DFT results

compound & system & theory & remark & calculated Eg between filled and empty bands (doped supercell, sampled k-points) [eV] \\
\hline
BP (F-43m) with O on 1.56% of the P sites (6.7×10²⁰ cm⁻³) & periodic array of neutral dopants, at the undoped r2SCAN lattice, site symmetry 3m, no spin-orbit coupling & LAK on r²SCAN geometries & not checked against measurements; other states lie between the host-like edges & 0.808 \\